When Ag24 S32 Sb7 Ta1 (space group Cm, monoclinic) is calculated with r2SCANh, the net magnetic moment μ is 0.00 μ_B/atom.
When BaTi2As2O (space group P4/mmm) is calculated with DFT-r2SCAN, the bulk modulus B is 79 GPa.